[HSEsol] tetragonal EuRh2Ge2 [#139], (100) slab, film thickness 4.1 Å: work function = 4.26 eV
[HSE] tetragonal La4RhPd [#124], (101) slab, film thickness 4.7 Å: work function = 2.70 eV
[r2SCAN+rVV10] trigonal Co2NiSi3 [#164], (10-10) slab, film thickness 13.5 Å: work function = 5.03 eV
[HSE06+D3(BJ)] monoclinic zirconium tritelluride [#11], sheet, 1 ML (remark: doubtful): work function = 4.98 eV
[vdW-DF3-opt1] rhombohedral SrAu3 [#166], (11-20) slab, film thickness 9.3 Å (remark: doubtful): work function = 4.44 eV
[BLYP] tetragonal ScNbSi [#129], (100) slab, film thickness 9.6 Å: work function = 2.81 eV
[DFT-LDA] PtNi4 [I4/m], (110) surface, 4.0 Å film: work function = 4.87 eV
[GGA-PBEsol] tetragonal Rh3NiGa2 [#123], (110) slab, film thickness 4.2 Å: work function = 4.92 eV